Calculated properties

Compound, Symmetry, System, Theory, Remark, Result, experiment
CaMg2Sb2, P-3m1, -, PBEsol, -, lattice constant a 4.643 Å; lattice constant c 7.460 Å; density 3.960 g/cm³; mean distance to the nearest neighbour 2.920 Å; shortest distance from Mg to its first shell of neighbours 2.843 Å; longest distance from Mg to its first shell of neighbours 2.912 Å, "a = 4.66, c = 7.58 Å (Al2CaSi2 type, X-ray diffraction), density 3.95 g/cm³ (Al2CaSi2 type, direct density measurement)"
Mg4Pd3AuAl2, C2, -, LAK, doubtful: it includes the strain energy of another functional's geometry, energy of mixing from Mg2Pd2Al and Mg2Au2Al in the Immm structure -10.29 meV/atom, -
ScLa4, #166, at 1 gigapascals, r2SCAN, -, lowest optical phonon at the zone centre (negative if imaginary) 24.69 cm⁻¹, -
ScPt6Al, P4/mmm, -, BEEF-vdW, -, volume 15.8 Å³/atom, -